formula  case  functional  remark  result
Ru(0001), with a full layer of H in fcc hollows  surface Ru atom (bonded to 2 H and 9 Ru; level with the adsorbate-free surface's top heavy atom; one of 3 alike) beside reacted CF3 (turned into CHF3 (with H from the slab, with no bond to the surface)), coverage 0.99 per nm²  r²SCAN ΔSCF on r²SCAN+rVV10 geometries  its lab check passed, but had no case like this; other products may be lower  E_B(Ru 3d5/2) (E_F = 0, calibrated to one experimental line) 279.75 eV; Ru 3d5/2 relative binding energy (substrate line set to zero) -0.24 eV; Ru 3d5/2 CLS in the initial-state approximation, relative to the substrate peak -0.18 eV; screening component of the substrate-referenced ruthenium 3d5/2 binding-energy shift -0.06 eV
F-terminated α-cristobalite SiO2(101) (4.9 F nm⁻²)  etch step (*O)3SiF + Cl(g) → (*O)2SiClF + *O• (Cl• breaking the Si-O back bond, from the Si side), lateral cell size: 1.63 nm²  r²SCAN+rVV10  so low a frequency is only rough  lower limit for the imaginary reaction-coordinate frequency of the activated complex 188 cm-1
a-InGaZnO4 model prepared by cooling at 270 K/ps  O atom (bonded to 3 In; 2.69 Å from the defect) at an O vacancy holding two H (charge 0; as two H on metals; the missing O was bonded to 2 In and 1 Ga; nearest metals Ga at 1.8 Å, In at 2.3 Å, Zn at 2.8 Å, In at 2.9 Å and Zn at 3.5 Å)  HSE06 on r²SCAN geometries  such values missed their lab check; a learned potential made the glass; includes a lasting rearrangement of the glass  C_Q(¹⁷O) 5.92 MHz
a-HfO2 (6.7 OH/nm²)  full inhibitor layer of trimethylamine (bound by NMe3 → NMe3*), inhibitor coverage 1.7 nm⁻² (molecules), 1.19 nm² cell  r²SCAN+rVV10  one more molecule would fit; one patch of a glass that a learned potential made; this layer may not form  diameter of the largest hole left once the weakest-bound molecule is removed 9.1 Å; fractional surface coverage by the molecules' van der Waals spheres 0.46; maximum opening diameter 5.9 Å; mean height of the topmost atoms of the molecules above the surface 1.9 Å
otherwise H-covered Si(110)  reaction SiH3Cl(g) → SiH2Cl* + H* (dissociative adsorption) at two bonded surface atoms (bare Si and bare Si), 1.25 nm² cell  HSE06-D3(BJ)//r²SCAN+rVV10 with a CCSD(T) cluster correction  r2SCAN+rVV10 missed its lab check on barriers  energy barrier measured from the adsorbed state 0.28 eV; TS energy vs. separated reactants -0.11 eV; backward reaction barrier 2.32 eV; overall energy barrier (largest rise from any state to a later one) 0.28 eV
N(CH3)3* + O* → CH3N(CH2)CH3* + OH* on Mo(110)  -  RPBE//rev-vdW-DF2  not checked against measurements  reaction energy for separately adsorbed reactants and products 0.61 eV
gas-phase oxidative addition of HCl to CuI to form CuHClI  -  CCSD(T)//ωB97X-D3(BJ)  the same calculation in ωB97M-V missed its lab check on transition metals' reaction enthalpies; a large T1 diagnostic; a species has a lower, rearranged form; the path may end in a higher isomer of the product; a species is a high-lying triplet, not what would really form  enthalpy change from reactants to products at 298 K 163.7 kJ/mol